DFT results

We ran HSE06 on rhombohedral Ca-Pt-Sn compound Ca2Pt3Sn in R-3m, rhombohedral and found that its N(E) within ~0.2 eV of E_F is 0.325 states/eV per atom.